{"formula": "RuCo4Cu9", "sg": "P-6m2", "case": "Au substituting for Cu (site 3 of 5), 11.1% Au", "xc": "HSE12s", "electronic density of states near the Fermi level (within about 0.4 eV) [states/eV per atom]": 0.378, "degree of spin polarisation around EF [%]": -36.58, "net magnetic moment of the simulation cell (spin only) [μB]": 10.67, "maximum local spin moment [μB]": 2.341}
{"formula": "hexagonal Ni3Pd3GeSi2", "sg": "P-62m", "xc": "r2SCAN meta-GGA", "electronic density of states near the Fermi level (within about 0.4 eV) [states/eV per atom]": 0.286}
{"formula": "hexagonal Ta4B3Sn", "sg": "P63/mmc", "case": "neutral vacant Ta site (3-fold site), periodic cell with 48 atoms", "xc": "r2SCAN+SOC", "electronic density of states near the Fermi level (within about 0.4 eV) [states/eV per atom]": 0.237}
{"formula": "tetragonal Pd3NiRh8Ti4", "sg": "I4/mmm", "xc": "BEEF-vdW", "electronic density of states near the Fermi level (within about 0.4 eV) [states/eV per atom]": 0.898}
{"formula": "rhombohedral NiCoHfSi3", "sg": "R3m", "case": "neutral vacant Si site (next to 3 Co and 1 Ni), periodic cell with 24 atoms", "xc": "HSE06 hybrid DFT", "electronic density of states near the Fermi level (within about 0.4 eV) [states/eV per atom]": 0.341}
{"formula": "orthorhombic Al6CuCo5", "sg": "Cmmm", "case": "neutral vacant Co site (site 2 of 3), periodic cell with 36 atoms", "xc": "HSE06 hybrid DFT", "electronic density of states near the Fermi level (within about 0.4 eV) [states/eV per atom]": 0.235, "degree of spin polarisation around EF [%]": 5.08, "net magnetic moment of the simulation cell (spin only) [μB]": 12.31, "maximum local spin moment [μB]": 1.271}
{"formula": "trigonal In3B3P5As", "sg": "P3m1", "xc": "r2SCAN meta-GGA", "electronic density of states near the Fermi level (within about 0.4 eV) [states/eV per atom]": 0.090}
{"formula": "Hf3Zr2N4", "sg": "C2/m", "case": "C substituting for N (next to 5 Hf and 1 Zr), 25% C", "xc": "HSE12", "electronic density of states near the Fermi level (within about 0.4 eV) [states/eV per atom]": 0.287}